Computed values

CaF2I2Sr (space group P4mm)
functional: r²SCAN+rVV10
magnetic moment: 0.00 μB/atom